Q: What does r2SCAN meta-GGA give for a Zn atom (bonded to 4 O; 3.81 Å from the defect) at an O vacancy holding one H (charge +1; as H on metal; the missing O was bonded to 4 Zn; nearest metals Zn at 1.6 Å, Zn at 2.0 Å, Zn at 2.1 Å, Zn at 2.9 Å and Zn at 3.5 Å) in non-crystalline Ga-Zn oxide of metal composition Ga:Zn = 1:5 (remark: such values missed their lab check; a learned potential made the glass)?
A: The nuclear quadrupole coupling constant C_Q of ⁶⁷Zn is 28.1 MHz and the asymmetry parameter of the nuclear quadrupole interaction is 0.41.

Task: estimate the ωB97X-D3(BJ) result for the gas-phase abstraction reaction of B(CH3)3 with NH2 to give B(CH2)(CH3)2 and NH3.
Answer: entropy of activation at 298 K with respect to the free reactants (doublet channel, 1 bar standard state) -129.2 J/(mol K) and ΔE_ZPE (doublet TS minus separated reactants) -0.6 kJ mol⁻¹

Task: estimate the r2SCAN-D4/SMD//B3LYP-D4 result for the aqueous reaction H2O + Sn(OH)(OSnOH) → Sn(OH)2 + Sn(OH)2 (undissociated molecules at 1 mol/L in pure water, no explicit solvent) (remark: checked against only a few measurements).
Answer: Δ_rG(25 °C) -8.3 kJ mol⁻¹

Q: What does r2SCAN+rVV10//rev-vdW-DF2 give for the reaction Ru(acac)2(CO)2* → Ru(CH3C(O)CHC(CH2)O)(acac)(CO)2* + H* on Ru(0001) precovered with 7.5 O per nm² (1.59 nm² cell, acac: acetylacetonate) (remark: the same calculation in rev-vdW-DF2 missed its lab check on clean surfaces' barriers; any barrier to entering the layer is left out)?
A: The saddle-point energy with respect to the gaseous reactant is -2.57 eV.

Q: What does r2SCAN meta-GGA give for brittle cleavage along a (111) sheet of Y solutes occupying Rh lattice sites in rhodium metal (space group Fm-3m) (4.0 Y per nm² or 1 per 4 primitive cells of the plane, neutral cell, cut between atomic planes 2.19 Å apart, with Y on the relaxed surface after cleaving) (remark: r2SCAN probably overstates the clean faces' magnetism)?
A: The net Bader charge of yttrium is 1.65 e, the closest Y-Rh contact is 2.784 Å and the vertical position of Y with respect to the outermost host atom (positive outward) is 0.73 Å.

Task: estimate the ωB97X-D3(BJ) result for gas-phase ligand exchange between AlF3 and In(CH3)3 to form Al(CH3)F2 and In(CH3)2F.
Answer: Δ_rS(298 K, 1 bar) 6.4 J/(mol K) and zero-point energy correction to the reaction enthalpy 1.3 kJ mol⁻¹

Q: What does HSE06 hybrid DFT give for the oxygen-vacancy–hydrogen complex near the interface of o-Hf0.5Zr0.5O2(100) grown on a-Al2O3 (0.7 Å into the amorphous Al2O3 from interface 1) (remark: one site in one model; shallow levels aren't counted; the passivant doesn't stay bonded at the defect; its depth differs with its charge)?
A: The most stable charge state for E_F at the valence band maximum of orthorhombic Hf0.5Zr0.5O2 is 3 e and the q_stable at E_F = E_CBM of orthorhombic Hf0.5Zr0.5O2 is 1 e.

Q: What does HSE06-D3(BJ)//r2SCAN+rVV10 give for the reaction Zr* + 4 F* + 3 SiBr4(g) → Zr vacancy + ZrFBr3(g) + 3 SiFBr3(g) at a top Zr atom (originally bonded to 6 F; already out on the surface, 6.4 Å from its lattice site) on fluorinated monoclinic ZrO2(-111), with 18.0 F per nm² (in a rebuilt form of the surface, 1.33 nm² cell) (remark: r2SCAN+rVV10 missed its lab check on which materials etch; the surface has many rebuilt forms, and lower ones may exist; the surface is metastable, as it has a lower form)?
A: The overall reaction energy, normalized per atom removed is 1.58 eV.

Task: estimate the r2SCAN on r2SCAN+rVV10 geometries result for an N atom (bonded to 2 C and Hf, and to Hf of the surface) of intact adsorbed Hf(NMe2)4 on hydroxylated monoclinic (-111) HfO2 with surface densities of 2.3 × 10¹⁴ cm⁻² terminal OH, 2.3 × 10¹⁴ cm⁻² bridging OH and 2.3 × 10¹⁴ cm⁻² H2O (coverage 0.76 per nm²) (remark: at best metastable, as a reacted form is lower; a bond of the surface opens).
Answer: initial-state Bader charge of N (no core hole) -1.29 e, net Bader charge of the core-ionized nitrogen atom, core-hole charge included -1.21 e and adsorbate's uptake of Bader electrons in response to core ionisation (overstates the charge transfer) 0.18

Q: What does r2SCAN with HSE06 band edges give for interstitial Cr in Ga3AlP4 (space group P-43m) (an ordered alloy) (remark: a lower state may be missing; a charge may not be stable)?
A: The highest stable charge state is 2 e.

Task: estimate the transition-state theory on r2SCAN+rVV10 result for the etch step (*N)SiF3 + HF(g) + NH3(g) → *NH + NH3(g) + SiF4(g) (HF breaking the last Si-N back bond, with NH3 as the proton's relay; once the site has reacted with 2 HF) on a-Si3N4 with 4.3 NH2/nm² and 4.3 NH/nm² (at the Si that starts bonded to F at 1.58, F at 1.58, F at 1.58 and N at 1.67 Å, whose 1.67 Å bond breaks, 1.16 nm² cell) (remark: this method missed its lab check on barriers; its edge-sharing tetrahedra may be unusually reactive; one patch of a glass that a learned potential made; one site of one small amorphous model; the products lie above the transition state; the surface is metastable, as it has a lower form).
Answer: log10 of the barrier-crossing rate constant in s⁻¹, from an intermediate, at 25 °C 3.8, log10 of the barrier-crossing rate constant in s⁻¹, from an intermediate, at 250 °C 7.7 and log10 of the barrier-crossing rate constant in s⁻¹, from an intermediate, at 600 °C 9.8

Q: What does PBEsol on HSE06 geometries give for a S–vacancy defect pair (S_N–v_B) in boron nitride (space group F-43m) (charge +1, spin 1/2, about Cs symmetry, nucleus: B with 4 N at 1.54 to 1.56 Å, 1.54 Å from the atom with the most spin, mean of 2 alike) (remark: may be spin-contaminated)?
A: The isotropic component of the boron-11 hyperfine interaction is -10.7 MHz, the dipolar hyperfine coupling T of ¹¹B (A∥ = a_iso + 2T) is 1.98 MHz, the ¹¹B nuclear quadrupole coupling eQV_zz/h is -0.22 MHz and the net spin within the atom's Voronoi cell is 0.001 electrons.

Q: What does RPBE on r2SCAN geometries give for vacancy-mediated Na diffusion in tantalum nitride (space group P-62m) (on Ta's site, paired with a vacancy of Ta) (remark: not checked against measurements; may not be converged with the cell's size)?
A: The binding energy of the solute–vacancy pair (positive values mean binding) is -0.46 eV.

Q: What does DD-PBE0 on HSE06 geometries give for an In–F defect pair (In_Ga–F_i) in wurtzite gallium nitride (charge 0, spin 1/2, about C1 symmetry, nucleus: In with 4 N at 2.12 to 2.14 Å, part of the defect, 3.44 Å from the atom with the most spin) (remark: this charge is never the stable one; the isotropic part lacks core polarization)?
A: The isotropic part of the ¹¹⁵In hyperfine interaction is -1.27 MHz and the axial component of the ¹¹⁵In hyperfine tensor, (A∥ − a_iso)/2 is 0.33 MHz.

Q: What does optB88-vdW//rev-vdW-DF2 give for NH2NH/Mo(110) with 2.3 EtCp nm⁻² preadsorbed (1.75 nm² cell) (remark: the same calculation in rev-vdW-DF2 missed its lab check on clean surfaces)?
A: The E_f (vs. NH3(g), H2(g)) is 0.32 eV.

Q: What does r2SCAN+rVV10 give for the band of the bend of OH bonded to Si (mixed with the Si-O stretch of OH bonded to Si; motion of the slab's own bonds; 5 modes per cell) at the reacting site after the step O-HfCl3* + Me2NNH2 → O-HfCl2(NHNMe2)* + HCl (earlier: HfCl4 binds at O-H and loses Cl as HCl) on OH-terminated α-cristobalite SiO2(101) with 4.9 single Si-OH groups per nm² (1.6 nm² cell) (remark: the product may have lower forms)?
A: The contribution of the assigned motion to the band is 49 %.

Task: estimate the r2SCAN+rVV10 result for the reaction Se-Se + HBr → Se-Br + H-Se of one molecule with one Se-Se bond in vitreous GeSe2 (mean over 3 typical bonds) (remark: this method missed its lab check on reaction energies; a learned potential made the glass; many such bonds gave no path; at some sites the attacked bond doesn't fully break; at some sites it includes a lasting rearrangement of the glass).
Answer: product-state energy with the free molecule plus empty glass as the zero of energy (negative = more stable) 0.28 eV

Q: What does PBEsol ΔSCF on HSE06 geometries give for an Al atom (bonded to 4 O at 1.87 to 2.08 Å; 1.7 Å from the defect's centre; 5.1 Å into the amorphous Al2O3 from the interface) at an O vacancy (charge 0; 3.5 Å into the amorphous Al2O3 from the interface) in a stack of Al2O3 on Ge(001) (remark: atoms' shifts narrowly missed their lab check; one small model of the interface; the frozen core made Al's shifts 12% off in test molecules)?
A: The Al 2p CLS vs. the same atom with the defect absent is -0.47 eV, the initial-state component of the Al 2p CLS vs. the same atom in the defect-free cell is 0.33 eV and the contribution of final-state screening to the aluminum 2p XPS shift compared with the same atom without the defect is -0.80 eV.

Q: What does r2SCAN meta-GGA give for a Li-for-In substitution in bixbyite indium(III) oxide (C2-symmetric In site, charge +1, 1 unpaired electron) (remark: rough, as an atom is too loosely held to be harmonic)?
A: The Li–O bond-stretching stiffness for each of the 2 O atoms closest to Li is 1.2 eV/Å², the Li–O bond-stretching force constant k (3rd–4th closest O atoms) is -0.3 eV/Å² and the bond-stretching force constant k between Li and its 5th through 6th closest O atoms is 0.4 eV/Å².

Q: What does HISS give for oxygen interstitial close to the amorphous HfO2/amorphous In2O3 interface (5.0 Å into the amorphous In2O3 from interface 2, bonded to 2 In + 1 O at charge +2, bonded to 3 In at charge -2) (remark: one site in one model; a metastable level in HSE06; the glass itself may hold the carrier; the defect moves or rebonds away from this site; its depth differs with its charge; the same calculation in HSE06 missed its lab check)?
A: The defect level (+2/+1) above E_V of a-In2O3 is 2.40 eV.

Q: What does HISS give for a missing Si atom close to the Si2N2O/Si(001) heterointerface (2.3 Å into the Si from interface 1, at a site bonded to 4 Si) (remark: one site in one model; a nearby site is lower; a lower state of another sort isn't counted; includes a wider rearrangement of the stack; not converged with the cell's size; the same calculation in HSE06 missed its lab check)?
A: The effective correlation energy U for defect charge q = +1 is 0.85 eV and the effective correlation energy U for defect charge q = -1 is -0.13 eV.

Q: What does rev-vdW-DF2//r2SCAN+rVV10 give for the reaction Cu* + CF3COOH(g) → Cu vacancy holding 1 H + Cu(CF3COO)(g) at a top Cu atom (originally bonded to 1 O) on (111)-oriented Cu2O with a clean surface (1.24 nm² cell) (remark: r2SCAN+rVV10 missed its lab check on which materials etch; its electronic state is in doubt)?
A: The overall reaction energy, normalized per atom removed is 2.00 eV.

Q: What does optB88-vdW//rev-vdW-DF2 give for the elementary step H2(ads) + Cl(ads) → HCl(ads) + H(ads) on Co/Si-terminated CoSi(100) at a precoverage of 8.5 Cl nm⁻² (1.17 nm² cell) (remark: not checked against measurements; the surface itself rearranges; the layer rearranges into a higher form than its reference, and a lower one may exist)?
A: The surface reaction energy ΔE, each adsorbate in its own cell is -0.36 eV.

Task: estimate the TASK on r2SCAN geometries result for rutile GeO2 (P42/mnm) with Ta on 2.08% of the Ge sites (7.5×10²⁰ cm⁻³) (periodic array of neutral dopants, at the undoped r2SCAN lattice, no spin-orbit coupling) (remark: not checked against measurements).
Answer: CBM weight on Ta 4.6 % and exchange splitting of the conduction band minimum (minority minus majority spin) -0.004 eV